| Compound | System | Method | Remark | Result |
|---|---|---|---|---|
| AlN(0001) with 3/4 ML NH₂ and 1/4 ML NH₃ on the top-layer Al atoms | reaction N-H* + MoO2Br2 → N-MoO2Br* + HBr, 1.00 nm² cell | r2SCAN+rVV10 | not checked against measurements; the polar slab has an unscreened field | reaction energy to the fully separated products, referenced to the separated reactants 0.28 eV |
| gaseous Al(hfac) | name: (hexafluoroacetylacetonato)aluminium | PBE0-D3(BJ)//ωB97X-D3(BJ) | not checked against measurements | VIE 8.28 eV; adiabatic ionization energy (AIE) 7.68 eV; EA_v 1.79 eV; adiabatic electron affinity E_ea 2.34 eV; vertical detachment energy of the anion 2.85 eV |